{"compound": "rocksalt TiC", "method": "DFT (r2SCAN)", "density of states within about 0.4 eV of the Fermi level [states/eV per atom]": 0.135}
{"compound": "ZnSnCdO3", "space_group": "P2_1/m", "method": "HISS", "calculated smallest direct gap [eV]": 3.035, "hole mass (harmonic mean over directions) [m_e]": 1.206}